First-principles data

Crystal, Case, Theory, Remark, σ_surf along the 6.69 Å cell vector (tension-positive convention) [N/m], Surface stress component perpendicular to the 6.69 Å axis (positive in tension) [N/m], Absolute shear surface stress along the 6.69 Å lattice vector [N/m]
"m-HfO₂ (1̄11) slab in vacuum (P21/c, 2 cation layers)", "44 Å² surface cell, 4 × (one O swapped for 2 F) on each of the top and bottom faces", r2SCAN+rVV10, not checked against measurements; it may have no barrier to the lower form; only metastable, -1.20, -2.50, 0.31